Calculated properties

r2SCAN+rVV10 predicts that Pb3CaTe4 (space group Cmmm, orthorhombic) has a largest principal value of the r2SCAN BTE lattice thermal conductivity tensor at 300 K of 1.60 W m-1 K-1.